DFT results

Crystal	Symmetry	Case	Theory	Remark	Result
Cs3GeF7	P4/mbm	neutral Cs interstitial, 44-atom cell, from the pure elements	r²SCAN	-	formation energy 2.37 eV
SrAg2GeS4	I222	-	PET-MAD-S 1.6 (machine-learned potential)	-	formation energy -0.91 eV per atom
open-framework Si (Si24)	Cmcm	Cl substituting for Si (site 1 of 3), 1 in 60	r2SCAN+rVV10	-	theoretical gap between filled and empty levels 0.000 eV
La2S2Po	#164	Sb substitutional on Po (SbPo), 1 in 6	r2SCAN0	doubtful: a hybrid seldom loses a moment, so this one has probably kept a false state from its start	theoretical widest gap near the Fermi level 2.085 eV; theoretical gap between filled and empty levels 0.000 eV; net spin moment of the cell 0.000 μB; largest spin moment on one atom 0.000 μB